Computed values

Q: What does DFT (r2SCAN) give for hexagonal TmCuPb (space group P63mc, hexagonal)?
A: The ΔEf is -0.48 eV atom⁻¹.

Task: estimate the HSE06+D3 result for InTe (space group P63/mmc).
Answer: ΔEf -0.37 eV atom⁻¹
In experiments on InTe (I4/mcm), the formation enthalpy is -17.2 kcal/mol (298 K).

Q: What does r²SCAN+rVV10 give for NaRuOBr4 (space group C2/m)?
A: The crystallographic density Dx is 4.63 g cm⁻³, the formation energy ΔEcp relative to the most competing phases is 66 meV per atom, the cohesive energy (E_coh) is 3.22 eV atom⁻¹ and the D(EF) is 0.54 per eV per atom.

Q: What does PET-MAD, by classical dynamics at 300 K give for orthorhombic NbIrGe (space group Pnma, orthorhombic) (temperature: 1600)?
A: The coefficient of linear thermal expansion (CLTE) at 300 K from MD simulations using a universal machine-learning potential is 10.3 ×10⁻⁶ K⁻¹.

Q: What does DFT (r2SCAN) give for rhombohedral Sr6YAl(BO3)6 (space group R-3, rhombohedral)?
A: The compression modulus is 93 GPa.

Q: What does DFT (r2SCAN) give for trigonal BiZn32Ta15O72 (space group P3, trigonal)?
A: The net magnetization is 0.00 μB per atom.

Q: What does r²SCAN+rVV10 give for CuZn2GaTe4 (space group I-42m)?
A: The volume per atom is 27.5 Å³ per atom.

Task: estimate the DFT (r2SCAN) result for triclinic Li3MnNb4O12 (space group P1, triclinic).
Answer: net magnetization 0.20 μB per atom

Q: What does DFT (r2SCAN) give for Ti15VO24 (space group P1)?
A: The crystallographic density Dx is 4.65 g cm⁻³, the formation energy ΔEcp relative to the most competing phases is 2 meV per atom and the cohesive energy (E_coh) is 6.72 eV atom⁻¹.

Q: What does DFT (r2SCAN) give for a (01-15)-oriented rhombohedral Sc2Ni3Ir surface (space group R-3m, rhombohedral) (no spin)?
A: The WF is 4.07 eV.

Task: estimate the DFT (r2SCAN) result for the (102) surface of Mg2CdZnS4 (space group I-42m).
Answer: valence band maximum below the vacuum level 6.54 eV

Q: What does r²SCAN+rVV10 give for InNbO4 (space group P2/c)?
A: The ΔEf is -2.57 eV atom⁻¹.